Simulation summary

When Pd3AgCu2 in P-3m1 (+2.4% shear strain between [11-20] and [0001]) is calculated with PBEsol (remark: without LO-TO splitting), the ω_max(Γ) is 254 cm⁻¹.
We ran r²SCAN on trigonal WTa2SiC4 in P3m1 (remark: without LO-TO splitting) and found that its ω_max(Γ) is 734 cm⁻¹.
When In3AlAs2Sb2 in Pmm2 (+3% uniaxial strain along [010], other dimensions held) is calculated with PBEsol (remark: without LO-TO splitting), the ω_max(Γ) is 307 cm⁻¹.
When rhombohedral SnAg3Ca2 in R-3m is calculated with PBEsol (remark: without LO-TO splitting), the ω_max(Γ) is 195 cm⁻¹.
We ran PET-OMat-S (machine-learned potential) on orthorhombic GaZnBa in Imm2 (remark: without LO-TO splitting) and found that its ω_max(Γ) is 139 cm⁻¹.
When Ruddlesden-Popper Fe2Sr3O6 (+4.5% shear, axes [001] and [110]) is calculated with PBEsol (remark: not the ground state; without LO-TO splitting), the ω_max(Γ) is 562 cm⁻¹.
We ran PBEsol on trigonal Rh2Ru7 in P-31m (remark: without LO-TO splitting) and found that its ω_max(Γ) is 242 cm⁻¹.
We ran PBEsol on tetragonal CuBS2 in I-42d (biaxial ε_∥ = +3%, (110) plane) (remark: without LO-TO splitting) and found that its ω_max(Γ) is 639 cm⁻¹.
We ran r2SCAN+D3(BJ)-ATM on ScAsO3 in R3m (remark: without LO-TO splitting) and found that its ω_max(Γ) is 755 cm⁻¹.
When rhombohedral Al2B3P4N in R3m is calculated with PET-OMAD-S (machine-learned potential) (remark: without LO-TO splitting), the ω_max(Γ) is 958 cm⁻¹.
We ran PBEsol on orthorhombic ZnHgBeS3 in Imm2 (+1.5% (100) biaxial strain, out-of-plane dimension fixed) (remark: without LO-TO splitting) and found that its ω_max(Γ) is 524 cm⁻¹.
When rhombohedral Cu3AgNi in R3m is calculated with PBEsol (remark: without LO-TO splitting), the ω_max(Γ) is 268 cm⁻¹.
When tetragonal Co2LuGe2 in I4/mmm (uniaxial strain ε = +3% along [001]) is calculated with PBEsol (remark: without LO-TO splitting), the ω_max(Γ) is 319 cm⁻¹.
When rhombohedral ZnCd2BeSe4 in R3m is calculated with PBEsol (remark: without LO-TO splitting), the ω_max(Γ) is 520 cm⁻¹.
When rhombohedral Al3In2As4Sb in R3m is calculated with r²SCAN (remark: without LO-TO splitting), the ω_max(Γ) is 367 cm⁻¹.
We ran MACE-MPA-0 (machine-learned potential) on rhombohedral Hg2Pb3S3Te2 in R3m (remark: without LO-TO splitting) and found that its ω_max(Γ) is 216 cm⁻¹.